Simulation summary

triclinic Bi$_{4}$O$_{7}$ (P-1, triclinic), (100)-plane biaxial strain: -3% by PBEsol (remark: doubtful) → ε$_{s}$ 34.7